{"formula": "MgHfNiPd", "sg": "Cmm2", "xc": "optB88-vdW", "remark": "doubtful: it includes the strain energy of another functional's geometry", "energy of mixing from MgHfPd2 and MgHfNi2 in the P4/mmm structure [meV/atom]": 9.316}